{"formula": "monoclinic Ga₂Ag₂STe₃", "sg": "C2, #5", "case": "at p = 1.5 GPa", "xc": "GGA-PBEsol", "volume [Å³/atom]": 26.6}
{"formula": "orthorhombic RbC", "sg": "Immm, #71", "xc": "r²SCAN", "volume [Å³/atom]": 30.4}